First-principles data

crystal  symmetry  case  measured  functional  remark  surface energy [J/m2]
rhombohedral Ti3Ru4Si(01-15) surface  R-3m, No. 166  -  -  r²SCAN  -  2.95
orthorhombic InAlN2(130) surface  Pmc2_1, No. 26  -  -  r²SCAN  -  1.86
monoclinic LaLu3S6(20-1) surface  P2_1/m, No. 11  -  -  r²SCAN  -  0.72
V3Zn  Pm-3n  (100) surface  -  r²SCAN  -  2.32
Sr2OsTaO6  C2/m  (31-2) surface  -  r²SCAN  -  1.36
hexagonal Zr6PtBi2(21-30) surface  P-62m, No. 189  -  -  r²SCAN  -  1.50
Ba3Al3Si2  Cmcm  (001) surface  -  r²SCAN  -  0.62
monoclinic Cu2GaAlSe2S2(11-1) surface  C2, No. 5  -  -  r²SCAN  -  0.48
trigonal CaSc2Te3(01-12) surface  P-3m1, No. 164  -  -  r2SCAN+rVV10  -  0.51
tetragonal KNb4O6(001) surface  P4/mmm, No. 123  -  -  r²SCAN  -  0.88
LaAu3Si2  P6/mmm  (11-21) surface  -  r²SCAN  -  0.59
orthorhombic Sr3Cu4Zn4(110) surface  Immm, No. 71  -  -  r²SCAN  -  0.75
rhombohedral lithium metavanadate (LiVO3)  R-3, No. 148  (20-25) surface  -  r²SCAN  -  0.53
tetragonal Sc10Al4O3(001) surface  I4/mmm, No. 139  -  -  r²SCAN  -  0.77
AuCu3-type ThSn3(100) surface  -  -  -  r2SCAN+rVV10  -  0.91
wurtzite gallium phosphide(10-13) surface  -  -  GaP (F-43m): surface energy = 2 J/m² (single crystal, (111) face, indentation bend fracture)  r²SCAN  -  1.01
cubic Ti3ON3(100) surface  I-43m, No. 217  -  -  r²SCAN  -  1.08
Sr5Rh14B10  Fmmm  (117) surface  -  r²SCAN  -  1.69
trigonal Ba4Ta2O9(0001) surface  P-3c1, No. 165  -  -  r²SCAN  -  0.25
monoclinic KNiSbO4(100) surface  C2, No. 5  -  -  r2SCAN+U  -  0.44
monoclinic Ti3ON(10-2) surface  Pm, No. 6  -  -  r²SCAN  -  1.22
tetragonal DyB2C2(101) surface  P4/mbm, No. 127  -  -  PBEsol  -  2.04
rhombohedral Ta4Nb4Ru(10-10) surface  R3, No. 146  -  -  r2SCAN+rVV10  -  2.80
L21 Au2HfIn(110) surface  -  -  -  r²SCAN  -  1.12
cubic La3GdO(100) surface  Pm-3m, No. 221  -  -  r²SCAN  -  0.82
rhombohedral PtTe(0001) surface  R-3m, No. 166  -  -  r2SCAN+D4  -  0.29
monoclinic Ag2TeSe2(10-1) surface  C2/m, No. 12  -  -  r2SCAN+rVV10  perhaps lowered by a distortion  0.50
cubic AgCr2Te4(100) surface  Fd-3m, No. 227  -  -  r²SCAN  -  0.55
trigonal RbSc(SO4)2(10-12) surface  P-3m1, No. 164  -  -  r2SCAN+rVV10  -  0.45
rhombohedral Hf5Al2C3(0001) surface  R-3m, No. 166  -  -  r²SCAN  -  2.07
orthorhombic Pd4SnSb3(001) surface  Imm2, No. 44  -  -  r²SCAN  -  0.83
rhombohedral Sc3MgAu4(10-10) surface  R-3m, No. 166  -  -  r2SCAN+rVV10  -  1.52